Formula; Space group; System; Functional; Remark; Result
CSi3; Pmma, #51; -; SCAN; -; electronic DOS in a window of about ±0.2 eV centered on the Fermi energy 0.069 states/eV per atom
RuAgCu; P3m1, #156; -; PW91; -; electronic DOS in a window of about ±0.2 eV centered on the Fermi energy 0.927 states/eV per atom
CoCuSi4; R-3m, #166; +4.5% biaxial strain in the (0001) plane; WC; -; electronic DOS in a window of about ±0.2 eV centered on the Fermi energy 0.311 states/eV per atom
La2RuVO6; P4/mmm, #123; -; PBE; -; "electronic DOS in a window of about ±0.2 eV centered on the Fermi energy 0.480 states/eV per atom; near-EF spin polarization 68.53 %; highest spin magnetic moment among all atomic sites 1.023 μB"
In2Ga2N3Sb; P1; -; LDA; -; electronic DOS in a window of about ±0.2 eV centered on the Fermi energy 0.202 states/eV per atom
Lu2SbBi; R-3m; -; LDA; -; "electronic DOS in a window of about ±0.2 eV centered on the Fermi energy 0.158 states/eV per atom; mean magnitude of the group velocity on the Fermi surface 7.444 10⁵ m/s"
L12 Cu3Ag; Pm-3m; +2% biaxial strain in the (001) plane, other dimensions held; r²SCAN; -; "electronic DOS in a window of about ±0.2 eV centered on the Fermi energy 0.275 states/eV per atom; energy relative to the unstrained structure 8.607 meV per atom; ⟨σ∥⟩ (tension positive) 5.395 GPa"
GaAlNP; Pmm2, #25; -; SCAN; doubtful; electronic DOS in a window of about ±0.2 eV centered on the Fermi energy 0.015 states/eV per atom